[r2SCAN] trigonal CsTlHfF6 in P-3m1, No. 164: magnetization M = 0.0 μ_B/atom
[r2SCAN] cubic LiZnSb in F-43m, No. 216: heat of formation = -0.5 eV per atom
[r²SCAN+U] monoclinic MnCr2O7 in C2, No. 5: heat of formation = -1.7 eV per atom
[HSE06] orthorhombic LuHS2 in Cmc2_1, No. 36: calculated lowest direct bandgap = 3.55 eV
[PBE] tetragonal Eu2Ir3PtSi4 in P-4m2, No. 115: heat of formation = -1.0 eV per atom
[PBE] Li3CoAl in P4mm: magnetization M = 0.0 μ_B/atom
[r²SCANh] rhombohedral Y4P3 in R-3m, No. 166: heat of formation = -1.6 eV per atom
[r²SCAN+rVV10] orthorhombic KNa2TlBr4 in Imma, No. 74: calculated density = 4.05 g/cm^3, decomposition energy ΔEd (compound minus competing phases) = 47 meV per atom, atomisation energy per atom = 3.02 eV per atom